First-principles data

At the AM05 level, tetragonal Mn₂FeGaN (No. 123) shows a density of states within about 0.4 eV of the Fermi energy of 0.890 states/eV per atom, a spin polarization near the Fermi level of -17.26 % and a largest atomic spin magnetic moment of 1.118 μB.
At the r2SCAN level, tetragonal Ta₅Nb₄Pt(101) (No. 123) (9.6 Å film) shows a density of states within about 0.2 eV of the Fermi energy of 0.921 states/eV per atom.
According to HISS, a neutral Cu-on-Sc antisite defect in tetragonal ScCu₄P₂ (No. 136) (28-atom cell) has a density of states within about 0.4 eV of the Fermi energy of 0.170 states/eV per atom.
At the r2SCAN level, Ga substituting for Cd in orthorhombic CsGdCdSe₃ (No. 63) (1 in 6) (remark: doubtful) shows a total magnetic moment per cell of 42 μB and a largest atomic spin magnetic moment of 6.994 μB.
According to r2SCAN, Nb substituting for Ta in orthorhombic TaIrSi (No. 62) (1 in 8) has a density of states within about 0.4 eV of the Fermi energy of 0.275 states/eV per atom.
At the r2SCAN level, rhombohedral Sr₂PdZn (No. 160) shows a cell volume per atom of 33.5 Å^3/atom.
At the r2SCAN level, monoclinic WSe₃O₁₂ (No. 5) shows an average distance d_avg from Se to the 6 nearest atoms of 1.828 Å and an average distance d_avg from W to the 6 nearest atoms of 1.908 Å.
According to PBEsol, Bi substituting for Te in Li8N2Te (I41md) (1 in 4) has a substitution energy E_sub of 2.15 eV.
According to PBEsol+DMFT, Ga substituting for Pt (site 1 of 3) in tetragonal Pt₅Ni₄Cu (No. 123) (20% Ga) has a largest persistent d-electron local moment in the paramagnet of 0.368 μB and a maximum instantaneous local moment of a d shell of 1.064 μB.
According to PBEsol, Sc substituting for Ti (site 3 of 3) in monoclinic PbTi₃O₇ (No. 11) (1 in 12) (remark: doubtful: the moment doesn't fit the electron count, so bands are partly filled on this k-mesh) has a total magnetic moment per cell of 0.556 μB and a largest atomic spin magnetic moment of 0.059 μB.
At the r2SCAN level, monoclinic Rb₄In₄PoTe₃ (No. 8) shows a D_calc of 4.776 g/cm3, a ⟨d_NN⟩ of 3.211 Å, a cell length a of 9.068 Å, a b-axis length of 11.04 Å, a c lattice constant of 9.934 Å and an interaxial angle β in the conventional cell of 103.2 degrees.
At the LDA level, a neutral H interstitial defect in tetragonal MgZr₂In (No. 139) (32-atom cell, from the pure elements) (remark: doubtful: it includes the strain energy of another functional's geometry) shows a formation energy E_f of -0.88 eV.
According to PBEsol, Sb substituting for Ta in a sheet of TaW₂S₄Se₂ (1 in 5) has a density of states within about 0.4 eV of the Fermi energy of 0.261 states/eV per atom.
At the PBEsol level, the (110) surface of FeCo2Ga (Fm-3m) (8.0 Å film) shows a magnetic moment per atom of 1.22 μB per atom.
At the TASK level, trigonal MgZn₅Te₆ (No. 156) shows a calculated maximum gap around the Fermi energy of 2.631 eV and a calculated ε(lowest unoccupied) − ε(highest occupied) of 2.631 eV.
At the r2SCAN level, Ti substituting for Cd in wurtzite CdS (5.56% Ti) (remark: doubtful: the k-mesh, or the interpolation on it, may be too coarse) shows an average bond length at the dopant site (4 nearest neighbors) of 2.451 Å.